Simulation summary

crystal, system, theory, remark, result
Pca2_1 HfO2 (011) slab in vacuum (8 cation layers), "polar axis c, with 2 H2O taken up on each face per 37 Å² cell", r2SCAN+rVV10, the same calculation in HSE06 missed its lab check; sensitive to the arrangement of H; the k-mesh can miss a band edge, depth of the bulk valence band maximum below the vacuum level of the positive polar face 4.69 eV; depth of the bulk valence band maximum below the vacuum level of the negative polar face 7.13 eV
"m-Hf0.5Zr0.5O2 (-111) slab in vacuum (P21/c, 5 cation layers)", "Hf and Zr in alternate planes, with 3 H2O taken up on each face per 44 Å² cell", r2SCAN+rVV10, the same calculation in HSE06 missed its lab check; sensitive to the arrangement of H; the k-mesh can miss a band edge, ionisation potential from the bulk valence band maximum averaged over the two faces 6.14 eV
"m-ZrO2 (110) slab in vacuum (P21/c, 5 cation layers)", bare, r2SCAN+rVV10, not checked against measurements; the k-mesh can miss a band edge, ionization potential (IP) at the face with the higher vacuum level 5.65 eV; ionization energy (IE) on the side with the lower vacuum energy 5.62 eV; EA (higher-vacuum-level surface) 1.85 eV; electron affinity (EA) on the lower-vacuum-level side 1.82 eV; computed E_g (counting any surface states) 3.80 eV